DFT results

DD-PBE0 on HSE06 geometries predicts that Ba on Hf's site next to interstitial F in monoclinic HfO2 [P21/c] (charge 0, spin 1/2, about C1 symmetry, nucleus: Ba with 1 F at 2.40 Å and 7 O at 2.41 to 2.70 Å, part of the defect, 2.43 Å from the atom with the most spin) (remark: a lower, rearranged state exists) has a ¹³⁷Ba quadrupole coupling constant C$_{Q}$ of 95.6 MHz and a N↑ − N↓ in the atom's Voronoi cell of 0.036 electrons.